| formula | system | theory | remark | mean bond length ⟨r⟩ of the stretching bonds [Å] |
|---|---|---|---|---|
| Si(100)-(2×1), with one H on each dimer atom | band of the symmetric C-H stretch of CH2 bonded to two C (mixed with the symmetric C-H stretch of CH2 bonded to C and Si; one mode per cell) at the reacting site after the step Si-H* + Si(nPr)(OMe)3 → Si-Si(nPr)(OMe)2* + MeOH, 1.2 nm² cell | rev-vdW-DF2 | the product may have lower forms | 1.107 |
| hydroxylated (101) face of α-cristobalite SiO₂ with 4.9 OH nm⁻² present as single silanols | band of the symmetric C-H stretch of CH3 bonded to C (one mode per cell) at the reacting site after the step O-H* + Ru(EtCp)(dmpd) → O-Ru(EtCp)* + Hdmpd (dmpd = 2,4-dimethylpentadienyl), 1.6 nm² supercell | rev-vdW-DF2 | the product may have lower forms | 1.102 |